{"compound": "LuSc22MoSe24S24", "space_group": "P1, #1", "method": "HSEsol", "mean atomic volume [Å3/atom]": 20.9}
{"compound": "CuSc31Se32S16", "space_group": "C2/m, #12", "method": "r2SCANh", "mean atomic volume [Å3/atom]": 23.2}
{"compound": "CsAlW2O8", "space_group": "Cmcm, #63", "method": "r2SCAN", "mean atomic volume [Å3/atom]": 14.8}
{"compound": "CuZn4AlS6", "space_group": "C2", "method": "HSE06", "mean atomic volume [Å3/atom]": 19.6}
{"compound": "NiAl2O4", "space_group": "P1, #1", "method": "r2SCAN+U", "mean atomic volume [Å3/atom]": 9.3}
{"compound": "Ni3Ga2Ge", "space_group": "P-6m2, #187", "method": "r2SCAN", "mean atomic volume [Å3/atom]": 13.8}
{"compound": "Li3Ag15IBr17", "space_group": "P31m, #157", "method": "r2SCAN+D4", "mean atomic volume [Å3/atom]": 28.3}
{"compound": "NbGe2", "space_group": "Pnma, #62", "method": "r2SCAN", "mean atomic volume [Å3/atom]": 17.0}